Compound, Case, Method, Remark, Fractional surface area of the (110) facets [%]
the Wulff shape of zinc blende (F-43m) GaN, "bare, built from the faces (110)", r2SCAN+rVV10, not checked against measurements, 100